| Formula | Space group | Functional | G_Hill [GPa] | Young's modulus (Voigt–Reuss–Hill average) [GPa] | Isotropic Poisson ratio (VRH) | Longitudinal sound velocity v_l (polycrystalline) [km/s] | Transverse wave speed c_T in a polycrystalline solid [km/s] | Elastic-constant Debye temperature T_D [K] |
|---|---|---|---|---|---|---|---|---|
| YTaIr2Sb2 | Pmn2_1 | PET-OMAD-S+D3(BJ) (machine-learned potential) | 69.29 | 181.0 | 0.306 | 4.522 | 2.390 | 290.7 |